Computed values

HSE06 + spin-orbit coupling predicts that electrons in BaBeF4 [Pnma] has a thermoelectric power at 600 K and a carrier density of 1e+18 cm⁻³ of -501 μV/K, a thermoelectric power at 600 K and a carrier density of 1e+19 cm⁻³ of -305 μV/K and a thermoelectric power at 600 K and a carrier density of 1e+20 cm⁻³ of -129 μV/K. r²SCAN + spin-orbit coupling predicts that p-type carriers in BaAg2TiS4 [I222, #23] (remark: The undoped crystal's own electrons and holes change the coefficient by 10 μV/K or more up to 10¹⁸ per cm³ at 600 K and up to 10¹⁹ at 900 K, and the second set's often at heavier doping and lower temperature too. Those values hang on the gap, and on giving electrons and holes the same relaxation time. r2SCAN usually makes a gap too narrow. HSE06 gives these bands a gap of 1.25 eV) has a thermoelectric power at 600 K and a carrier density of 1e+18 cm⁻³ of 451 μV/K, a thermoelectric power at 600 K and a carrier density of 1e+19 cm⁻³ of 272 μV/K and a thermoelectric power at 600 K and a carrier density of 1e+20 cm⁻³ of 109 μV/K. r²SCAN + spin-orbit coupling gives electrons in Pb8Zn(BO3)6 [R-3] a thermoelectric power at 600 K and a carrier density of 1e+18 cm⁻³ of -722 μV/K, a thermoelectric power at 600 K and a carrier density of 1e+19 cm⁻³ of -524 μV/K, a thermoelectric power at 600 K and a carrier density of 1e+20 cm⁻³ of -325 μV/K and a thermoelectric power at 600 K and a carrier density of 1e+21 cm⁻³ of -119 μV/K. r²SCAN+U + spin-orbit coupling gives conduction electrons in CdCl2-type nickel dioxide a thermoelectric power at 600 K and a carrier density of 1e+18 cm⁻³ of -736 μV/K, a thermoelectric power at 600 K and a carrier density of 1e+19 cm⁻³ of -538 μV/K, a thermoelectric power at 600 K and a carrier density of 1e+20 cm⁻³ of -341 μV/K and a thermoelectric power at 600 K and a carrier density of 1e+21 cm⁻³ of -161 μV/K. r²SCAN + spin-orbit coupling gives p-type carriers in Cu(C4H4N2)(SCN) [P2_1, #4] a thermoelectric power at 600 K and a carrier density of 1e+18 cm⁻³ of 745 μV/K, a thermoelectric power at 600 K and a carrier density of 1e+19 cm⁻³ of 546 μV/K, a thermoelectric power at 600 K and a carrier density of 1e+20 cm⁻³ of 348 μV/K and a thermoelectric power at 600 K and a carrier density of 1e+21 cm⁻³ of 149 μV/K. r²SCAN + spin-orbit coupling gives electrons in Mg2PdO4 [Cmmm] a thermoelectric power at 600 K and a carrier density of 1e+18 cm⁻³ of -721 μV/K, a thermoelectric power at 600 K and a carrier density of 1e+19 cm⁻³ of -523 μV/K, a thermoelectric power at 600 K and a carrier density of 1e+20 cm⁻³ of -327 μV/K and a thermoelectric power at 600 K and a carrier density of 1e+21 cm⁻³ of -148 μV/K. r²SCAN + spin-orbit coupling predicts that electrons in K2CuCl3 [Pnma] has a thermoelectric power at 600 K and a carrier density of 1e+18 cm⁻³ of -483 μV/K, a thermoelectric power at 600 K and a carrier density of 1e+19 cm⁻³ of -288 μV/K and a thermoelectric power at 600 K and a carrier density of 1e+20 cm⁻³ of -120 μV/K. HSE06 + spin-orbit coupling predicts that conduction electrons in ordered CaSe0.5S0.5 [R-3m, #166] has a thermoelectric power at 600 K and a carrier density of 1e+18 cm⁻³ of -582 μV/K, a thermoelectric power at 600 K and a carrier density of 1e+19 cm⁻³ of -385 μV/K, a thermoelectric power at 600 K and a carrier density of 1e+20 cm⁻³ of -196 μV/K and a thermoelectric power at 600 K and a carrier density of 1e+21 cm⁻³ of -61 μV/K.